Within r2SCAN molecular dynamics, one impact of a neutral 5 eV H atom on bare Si0.5Ge0.5(100)-p(2×2) with asymmetric dimers (incident along the normal, on a line that passes 0.80 Å from Ge at the top and 1.81 Å from Ge 1.5 Å below the top, slab at 0 K) (remark: one trajectory, not a mean) is found to have a H projectile depth at deepest penetration (from the topmost host atom, positive downward) of -0.29 Å, a minimum projectile–Ge separation during the impact of 1.04 Å, a minimum projectile–Si separation during the impact of 1.32 Å, a maximum E_recoil over all Si atoms of the slab of 0.03 eV and a maximum E_recoil over all Ge atoms of the slab of 0.22 eV.